BaAg2SiTe4 (#23) by PBEsol, harmonic → lowest zone-centre optic phonon wavenumber calculated with PBEsol (negative when imaginary) -12 cm^-1, PBEsol maximum zone-center phonon frequency without the nonanalytic term 347 cm^-1, lowest cell-doubling zone-boundary phonon frequency from PBEsol (imaginary frequencies given as negative) 10 cm^-1, largest imaginary phonon frequency from PBEsol (shown as negative, 0 if none) -12 cm^-1, highest lattice vibrational frequency ν_max at the PBEsol level 358 cm^-1
Cd2BaAs2 (#164) by r2SCAN+rVV10 → E_form -0.79 eV per atom